Simulation summary

According to HSE06, La3AcAl4O12 [R-3c] has a magnetic moment per atom of 0.0 Bohr magnetons per atom.

At the r2SCAN level, Cs₄RbAu₅ [Cmcm] shows a magnetic moment per atom of 0.0 Bohr magnetons per atom.

According to r2SCAN+U, BaFeSi₄O₁₀ [P4/ncc] (remark: the magnetic order is undecided) has a magnetic moment per atom of 0.2 Bohr magnetons per atom.

According to r2SCAN, MoGa2B [P2/c] has a magnetic moment per atom of 0.0 Bohr magnetons per atom.

According to r2SCAN+rVV10, CoGa2VTe6 [P3m1] (remark: the magnetic order is undecided) has a magnetic moment per atom of 0.1 Bohr magnetons per atom.

According to HSE06+D3, B₆C₂F₁₂ [R3̄] has a magnetic moment per atom of 0.0 Bohr magnetons per atom.

At the r2SCAN+rVV10 level, Ta₂Bi₂O [P2₁] (remark: the magnetic order is undecided) shows a magnetic moment per atom of 0.0 Bohr magnetons per atom.

According to r2SCAN+rVV10, MgIn₂Te₄ [I4̄2m] has a magnetic moment per atom of 0.0 Bohr magnetons per atom.

According to r2SCAN+rVV10, BiRuF₇ [P2₁] (remark: the magnetic order is undecided) has a magnetic moment per atom of 0.0 Bohr magnetons per atom.

According to r2SCAN, La₂CuSiN₄ [I4̄] has a magnetic moment per atom of 0.1 Bohr magnetons per atom.

According to r2SCAN, LiY [P6₃/mmc] has a magnetic moment per atom of 0.0 Bohr magnetons per atom.

According to r2SCAN, YAl₃O₆ [C2/c] has a magnetic moment per atom of 0.0 Bohr magnetons per atom.

According to r2SCAN+U, Cu₃MgGeTc₃O₁₂ [R3] has a magnetic moment per atom of 0.0 Bohr magnetons per atom.

According to r2SCAN, NiB₃ [Pm3̄] has a magnetic moment per atom of 0.0 Bohr magnetons per atom.

At the r2SCAN level, Cu₂ThO₄ [I4₁/a] shows a magnetic moment per atom of 0.0 Bohr magnetons per atom.

According to r2SCAN, Y5C3P [Cmcm] (remark: the magnetic order is undecided) has a magnetic moment per atom of 0.1 Bohr magnetons per atom.

At the r2SCAN+rVV10 level, Pb₅Ti₆GeO₁₈ [P4mm] shows a magnetic moment per atom of 0.0 Bohr magnetons per atom.

At the r2SCAN+rVV10 level, Pd₂Hg₃ [I4/mmm] shows a magnetic moment per atom of 0.0 Bohr magnetons per atom.

According to r2SCAN, In₃B₄ [P3̄m1] has a magnetic moment per atom of 0.0 Bohr magnetons per atom.

According to r2SCAN, TlGeSe₃ [P1̄] has a magnetic moment per atom of 0.0 Bohr magnetons per atom.

At the r2SCAN level, ZrMoN [P4/nmm] shows a magnetic moment per atom of 0.0 Bohr magnetons per atom.

At the r2SCAN level, Fe₁₄CoGe [Cmmm] shows a magnetic moment per atom of 2.4 Bohr magnetons per atom.

At the r2SCAN+U level, RbBaNiIrO6 [R-3m] shows a magnetic moment per atom of 0.0 Bohr magnetons per atom.

According to r2SCAN, AgPt₂S₃ [P3̄m1] has a magnetic moment per atom of 0.0 Bohr magnetons per atom.